Computed values

compound & symmetry & functional & formation energy [eV per atom] \\
\hline
Ag$_{2}$ZnSiSe$_{2}$Te$_{2}$ & C2, #5 & DFT-r2SCAN & -0.3 \\
GaAl$_{2}$N$_{2}$As & P3m1, #156 & N12 & -0.5 \\